{"formula": "yttrium monoselenide", "sg": "P63mc", "xc": "LDA", "ΔH_f [eV per atom]": -1.33}
{"formula": "HgCdSeTe", "sg": "P-4m2", "xc": "WC", "remark": "doubtful: it includes the strain energy of another functional's geometry", "ΔH_f [eV per atom]": -0.31}